Simulation summary

Crystal & Symmetry & System & Theory & Remark & Result \\
\hline
C8H26Al2N4 & P-1 & +1% biaxial strain in the (001) plane & HSE06+D3 & - & computed band gap 5.02 eV \\
C7H3IN4 & P21 & at 3 GPa & GLLB-SC & - & electron effective mass 3.66 m_e \\
beta-PbO & Pbcm & +0.8% uniaxial strain along [001] & GLLB-SC & - & electron effective mass 0.42 m_e \\
Au$_{3}$BiSe$_{4}$ & No. 121 & - & GGA-PBEsol & - & atomic volume 27.2 Å3/atom \\
SrNiRuGe$_{2}$ & No. 119 & ε$_{biax}$ = +0.8% in the (100) plane & GGA-PBEsol & - & density of states N(E) averaged over approximately E$_{F}$ ± 0.2 eV 0.382 states/eV per atom; energy difference ΔE with respect to the unstrained lattice 0.944 meV atom⁻¹; ⟨σ$_{∥}$⟩ (tension positive) 1.158 GPa \\
Mg2Pb2Zn3S7 & Cm & on the lattice of Mg2Cd2Zn3S7 & GW (G0W0 from r2SCAN) & - & computed lowest direct band-gap energy E$_{dir}$ 3.307 eV \\
Ca$_{2}$LaInS$_{4}$ & No. 10 & ε$_{biax}$ = -2.4% in the (001) plane & SCAN+rVV10 & - & energy difference ΔE with respect to the unstrained lattice 7.830 meV atom⁻¹; ⟨σ$_{∥}$⟩ (tension positive) -1.989 GPa \\
Ti$_{4}$Nb$_{5}$ & No. 164 & - & PET-MAD-S 1.6 (machine-learned potential) & - & elastic stiffness c11 129.7 GPa; elastic stiffness c12 108.3 GPa; elastic stiffness c13 105.4 GPa; elastic stiffness c33 140.6 GPa; elastic stiffness c44 1.06 GPa \\
Pb$_{2}$CdSeO$_{6}$ & No. 225 & - & r2SCAN meta-GGA & doubtful: the cell is unstable against strain in DFT & elastic stiffness c11 235.3 GPa; elastic stiffness c12 96.56 GPa; elastic stiffness c44 -67.10 GPa \\
Fe$_{2}$NiPt & No. 123 & - & GGA-PBEsol & - & bulk modulus 216 GPa \\
Sc4Sb2PS & P4/mmm & - & HSE06 hybrid DFT & - & ΔH$_{f}$ -1.40 eV/atom \\
BaSrH2Br4 & P1 & P1 order with 50% unlike pairs & DFT-LDA & - & computed band gap 4.61 eV \\
A15 Zr$_{3}$Au & No. 223 & -3% biaxial strain in (110), no Poisson relaxation & EAM (force field) & - & energy difference ΔE with respect to the unstrained lattice 29.55 meV atom⁻¹; ⟨σ$_{∥}$⟩ (tension positive) -7.417 GPa \\
MoPd$_{4}$ & No. 166 & - & MACE-MPA-0 (machine-learned potential) & - & ΔH$_{f}$ -0.04 eV/atom \\
CoIn$_{6}$ & No. 123 & ε_[100] = +1%, uniaxial & HISS & - & atomic volume 22.7 Å3/atom \\
B$_{7}$N$_{4}$P$_{3}$ & No. 119 & ε_[100] = +3%, uniaxial & GFN1-xTB (tight binding) & - & electron effective mass 1.84 m_e \\
InGeBi & Cm & on the lattice of InGeSb & r2SCAN meta-GGA & - & θ$_{D}$ from the mean sound velocity 185.6 K \\
Pb$_{4}$MgSe$_{4}$Te & No. 160 & - & PET-OMAD-S (machine-learned potential) & - & lowest ω$_{opt}$(Γ) (< 0 if imaginary) 31.33 cm-1 \\
La$_{2}$Ni$_{2}$SnSiAs$_{2}$ & No. 99 & ε$_{biax}$ = +1% in the (001) plane & r2SCAN-L & - & density of states N(E) averaged over approximately E$_{F}$ ± 0.2 eV 0.609 states/eV per atom \\
V$_{6}$CrGe & No. 143 & - & PET-OMat-S (machine-learned potential) & - & arithmetic mean of the Voigt and Reuss shear moduli 77.97 GPa; aggregate Young's modulus Y (VRH) 205.2 GPa; highest phonon frequency at q = 0 for the cell used in the calculation 314.9 cm-1; energy relative to the Pm$\bar{3}$ ordering -23.36 meV atom⁻¹; Poisson's ratio from the Hill-averaged bulk and shear moduli 0.316; longitudinal sound speed in the polycrystalline material 6.555 km/s \\
Cr2SSe2 & R-3m & - & PBEsol+DMFT & - & maximum long-time d-shell magnetic moment in the paramagnetic phase 3.183 μB; max. instantaneous d moment 3.400 μB \\
CsTlSe & P4/nmm & - & rMS-RPBEl & - & hole effective mass (harmonic mean over directions) 1.672 m_e; median optical excitation energy 3.850 eV \\
B$_{5}$PBi$_{2}$Sb$_{2}$ & No. 44 & - & MS2 & - & ΔH$_{f}$ 0.49 eV/atom \\
MoMnIr$_{2}$ & No. 123 & - & GGA-PBEsol & without LO-TO splitting & highest phonon wavenumber at q = 0 (without LO–TO splitting) 204 cm-1 \\
Rh$_{3}$Ni$_{3}$Ag$_{2}$Al$_{8}$ & No. 123 & - & r2SCAN meta-GGA & - & ΔH$_{f}$ -0.63 eV/atom \\
CrBr2 & C2/m & - & rVV10 & - & arithmetic mean of the Voigt and Reuss shear moduli 9.98 GPa; aggregate Young's modulus Y (VRH) 25.91 GPa; maximum local spin moment 3.601 μB; Poisson's ratio from the Hill-averaged bulk and shear moduli 0.298 \\
β-KrF$_{2}$ & No. 136 & - & r2SCAN+rVV10 & doubtful & electron effective mass 1.09 m_e \\
Pt5CuP & P4/mmm & -2.4% uniaxial strain along [100] & PET-MAD-S 1.6 (machine-learned potential) & - & energy difference ΔE with respect to the unstrained lattice 4.245 meV atom⁻¹; stress along the uniaxial loading direction (positive for tension) -3.785 GPa \\
MgCd$_{2}$ZnTe$_{4}$ & No. 160 & ordering with R3m symmetry, 10% of pairs unlike & HSE06 hybrid DFT & - & atomic volume 33.3 Å3/atom \\
CrPd$_{2}$Ni & No. 119 & - & SevenNet-l3i5 (machine-learned potential) & - & highest phonon frequency at q = 0 for the cell used in the calculation 236.6 cm-1 \\
TlHgF3 & Pm-3m & - & MS1 & - & median optical excitation energy 7.096 eV \\
MgCdZn$_{2}$S$_{4}$ & No. 160 & ε$_{biax}$ = +0.75% in the (0001) plane & PET-OMAD-S (machine-learned potential) & - & energy difference ΔE with respect to the unstrained lattice 0.845 meV atom⁻¹; ⟨σ$_{∥}$⟩ (tension positive) 0.825 GPa \\